First-principles data

Cu2Pt (space group P-3m1), fixed PtNi2 cell; GGA-PBEsol; N(E) within ~0.2 eV of EF 0.331 states/eV per atom; ⟨vF⟩ 8.702 10⁵ m/s; free-carrier plasma energy averaged over all directions 7.449 eV; ωp (basal plane) 7.878 eV; Drude plasma frequency for light polarized along c 6.505 eV; orientation-averaged ρλ product 7.905 10⁻¹⁶ Ω m²
Pd4Sr2As2SbP (space group P4mm); r²SCAN; N(E) within ~0.2 eV of EF 0.406 states/eV per atom
AlFe3H (space group Pm-3m), -0.8% strain applied along the [110] axis; GGA-PBEsol; N(E) within ~0.2 eV of EF 0.716 states/eV per atom; spin polarisation in the vicinity of the Fermi level -83.45 %; maximum site-projected spin moment 1.873 μ_B; strain energy 0.378 meV/atom; uniaxial stress (tension positive) -1.661 GPa
PtNi3Si4 (space group Pm); r2SCAN+rVV10; N(E) within ~0.2 eV of EF 0.286 states/eV per atom
NiTiSi2 (space group P4/mmm); GGA-PBE; N(E) within ~0.2 eV of EF 0.484 states/eV per atom; ⟨vF⟩ 4.236 10⁵ m/s
GaAuTe2 (space group P-3m1); r2SCAN+SOC; N(E) within ~0.2 eV of EF 0.433 states/eV per atom; ⟨vF⟩ 6.903 10⁵ m/s
Pb3C2Ge (space group P3m1); r²SCAN (remark: doubtful: the k-mesh, or the interpolation on it, may be too coarse); N(E) within ~0.2 eV of EF 0.222 states/eV per atom
NiW (space group R-3m); GGA-PBEsol; N(E) within ~0.2 eV of EF 1.083 states/eV per atom; ⟨vF⟩ 4.263 10⁵ m/s